HSE06 hybrid DFT predicts that cubic Mn$_{2}$Sc$_{2}$O$_{7}$ (Fd-3m, cubic) has a net magnetic moment μ of 0.5 μB/atom.
HSE06 hybrid DFT predicts that trigonal BaInSnH (P3m1, trigonal) has a net magnetic moment μ of 0.0 μB/atom.
r²SCAN+rVV10 predicts that monoclinic Hg$_{7}$Cd$_{24}$PdTe$_{32}$ (P2, monoclinic) has a net magnetic moment μ of 0.0 μB/atom.
r²SCAN+rVV10 gives triclinic Ag$_{8}$Cd$_{4}$Si$_{4}$Te$_{7}$Se$_{8}$S (P1, triclinic) a net magnetic moment μ of 0.0 μB/atom.